Simulation summary

At the PBEsol level, a neutral interstitial H atom in trigonal TaWMo2N4 (P-3m1) (32-atom cell, from the pure elements) shows a ΔEf of 1.43 eV.

At the HSE06 level, substitutional Y on the Ba site in tetragonal BaPtGaSn2 (I4mm) (1 in 5) shows a substitution energy E_sub of 0.45 eV.

According to LDA, orthorhombic gallium sesquisulfide (Cmc2_1) (remark: doubtful: it includes the strain energy of another functional's geometry) has a formation enthalpy of -0.72 eV atom⁻¹. When Ga2S3 (Cc) is measured, the formation enthalpy is -1.07 eV/atom (298 K).

According to PET-MAD-S 1.6+D3(BJ) (machine-learned potential), orthorhombic Sr2CdPAs(100) surface (Cmc2_1) (8.7 Å film) has an E_surf of 1.13 J/m^2.